First-principles data

AuAg3 (space group P63/mmc)
functional: LDA (VWN)
remark: doubtful
mean density of states in a window of roughly ±0.2 eV centred on EF: 0.311 states/eV per atom

TaMoSe4 (space group P-6m2)
functional: r²SCAN+rVV10
mean density of states in a window of roughly ±0.2 eV centred on EF: 0.407 states/eV per atom